| Formula | Space group | Case | Functional | Remark | Result |
|---|---|---|---|---|---|
| hydroxylated monoclinic HfO2(001), with 7.6 bridging OH per nm² | - | O atom (bonded to O and Hf of the surface; accepting an H bond from O) of adsorbed atomic O, coverage 0.95 per nm² | PBEsol ΔSCF on r²SCAN+rVV10 geometries | not checked against measurements; less sure, as electrons probably drifted into a level that the hole pulls down | core-level O 1s binding-energy shift (relative to O bonded to 2 H in gaseous H2O) -3.09 eV |
| cubic InAs | F$\bar{4}$3m | Cd$_\text{In}$ defect, charge -1, no free-carrier scattering | PBEsol (partly with r²SCAN force constants) + T-matrix and Boltzmann transport | the same calculation in r2SCAN missed its lab check on dopants that give free carriers; the defect's scattering is probably a little low; the host's gap nearly or wholly closes in this functional | lattice thermal conductivity at 300 K (1e17 defects/cm³) 20.8 W/(m K); lattice thermal conductivity at 300 K (1e18 defects/cm³) 20.8 W/(m K); lattice thermal conductivity at 300 K (1e19 defects/cm³) 20.3 W/(m K); lattice thermal conductivity at 300 K (1e20 defects/cm³) 17.6 W/(m K); lattice thermal conductivity at 300 K (1e21 defects/cm³) 11.5 W/(m K) |